Ge2K2O6Zn (space group C222_1) by DFT-r2SCAN -> static ε_r 9.4
Ag5B2F12 (space group P-1) by r2SCAN and HSE06 -> static ε_r 6.7
GaO4VZn (space group C2/m) by r2SCAN+U and HSE06 -> static ε_r 10.9
CdBeSe2 (space group Pna21) by DFT-r2SCAN -> static ε_r 9.3
BBa4Mn3O10 (space group Amm2) by r2SCAN+U and HSE06 -> static ε_r 17.6
SnSe (space group P21/m) by r2SCAN and r2SCAN+rVV10 -> static ε_r 52.5 [expt.: SnSe (orthorhombic, distorted NaCl, Pnma): static permittivity = 45]
CrTa3(PO4)6 (space group R3) by r2SCAN+U and HSE06 -> static ε_r 9.0
CuPt2S4 (space group P2/m) by DFT-r2SCAN -> static ε_r 17.9
Ga2InTe3 (space group C2/m) by r2SCAN and r2SCAN+rVV10 -> static ε_r 11.1
LiNi(SO4)F (space group P-1) by r2SCAN+U and HSE06 -> static ε_r 6.6
SrAl2SiO6 (space group C2/c) by DFT-r2SCAN -> static ε_r 7.9
Bi2Ca4Te (space group I-42d) by r2SCAN and r2SCAN+rVV10 -> static ε_r 18.2
AgF4Rh (space group C2/c) by DFT-r2SCAN -> static ε_r 6.7
FLaTe (space group P6_3/mmc) by DFT-r2SCAN -> static ε_r 19.1
fluorosulphuric acid (HSO3F) (space group P2_12_12_1) by r2SCAN and r2SCAN+rVV10 -> static ε_r 3.5
Zn2TeO5 (space group C2/c) by DFT-r2SCAN -> static ε_r 14.8